First-principles data

With hybrid DFT (HSE06), we obtain for rhombohedral Ga₃Zn₃Hf in R-3m, No. 166 a calculated bandgap of 0.0 eV.